First-principles data

* Ge1 In2 Pd5 (space group Pbam), (100) face, 11.2 Å film: r²SCAN+SOC (remark: doubtful: it includes the strain energy of another functional's geometry) surface energy 1.02 J m⁻²
* Ag2 Ga1 Pd1 Y4 (space group R-3m), (10-10) face, 7.2 Å film: HISS (remark: doubtful: it includes the strain energy of another functional's geometry) surface energy 1.18 J m⁻²
* Sr2Pt2Al3 (space group C2/m), (100) surface, 14.6 Å film: DFT (PBEsol) surface energy 1.11 J m⁻²
* C1 Hf1 Nb1 Sn1 (space group P63mc), (10-10) face, 8.4 Å film: r2SCAN meta-GGA surface energy 2.38 J m⁻²
* In5 Pd6 Zn1 (space group C2/m), (010) face, 13.7 Å film: DFT (PBEsol) surface energy 0.94 J m⁻²
* Fe2 Ni1 Pd1 Pt2 (space group Cm), (010) face, 3.8 Å film: EAM (force field) surface energy 2.36 J m⁻²
* As2 S6 Sn3 (space group P-3), (10-11) face, 4.4 Å film: HISS (remark: doubtful: it includes the strain energy of another functional's geometry) surface energy 0.15 J m⁻²
* Cu2 Dy1 Si2 (space group I4/mmm), (100) face, 5.9 Å film: DFT (PBEsol) surface energy 1.78 J m⁻²
* Ga1 K1 Po2 (space group I4/mcm), (100) face, 8.7 Å film: HSE12 (remark: doubtful: it includes the strain energy of another functional's geometry) surface energy 0.16 J m⁻²
* Li5CuO4 (space group C2/m), (100) surface, 8.9 Å film: WC (remark: doubtful: it includes the strain energy of another functional's geometry) surface energy 1.48 J m⁻²
* Ba1 S3 (space group Aea2), (100) face, 13.7 Å film: r²SCAN+SOC surface energy 0.30 J m⁻²
* Co3 Nb1 Ti2 (space group Imma), (001) face, 17.6 Å film: DFT-LDA (remark: doubtful: it includes the strain energy of another functional's geometry) surface energy 2.89 J m⁻²
* Al1 N4 Sc3 (space group Pmmn), (001) face, 12.3 Å film: PET-OMAD-S (machine-learned potential) surface energy 2.65 J m⁻²
* TlTaF6 (space group R-3m), (11-20) surface, 11.6 Å film: DFT (PBEsol) surface energy 0.06 J m⁻²
* Ag1 Cu1 La1 Y1 (space group P4mm), (110) face, 5.0 Å film: DFT (PBEsol) surface energy 0.98 J m⁻²
* Al5 P1 Sb4 (space group I-4), (100) face, 9.5 Å film: SevenNet-0 (machine-learned potential) surface energy 0.68 J m⁻²
* Cu8 Fe1 (space group I4/mmm), (001) face, 5.3 Å film: DFT (PBEsol) (remark: not the ground state) surface energy 1.91 J m⁻²
* Ag1 Ba4 Mg3 (space group P4/mmm), (110) face, 5.9 Å film: HSE06 hybrid DFT (remark: doubtful: it includes the strain energy of another functional's geometry) surface energy 0.39 J m⁻²
* triclinic CuWO4 (space group P-1), (100) surface, 13.9 Å film: DFT (PBEsol) (remark: not the ground state; doubtful) surface energy 2.81 J m⁻²
* Ga1 Ni2 Y2 (space group Immm), (100) face, 4.1 Å film: DFT (PBEsol) surface energy 1.45 J m⁻²
* C54-TiSi2, (110) face, 6.2 Å film: r²SCAN+D3(BJ) surface energy 2.51 J m⁻²
* PbZrO3 (space group P21/c), (001) surface, 11.3 Å film: DFT (PBEsol) surface energy 0.58 J m⁻²
* Ta1 Ti2 (space group P6/mmm), (10-11) face, 11.3 Å film: r2SCAN meta-GGA (remark: doubtful: the cells may differ in a second way, such as a distortion that only some of them made, so their differences needn't come from the stated change) surface energy 2.33 J m⁻²
* Cr1 Ir1 (space group P4/mmm), (110) face, 13.1 Å film: DFT (PBEsol) (remark: doubtful: the cells may be in different spin or electronic states, so their differences needn't come from the stated change) surface energy 3.40 J m⁻²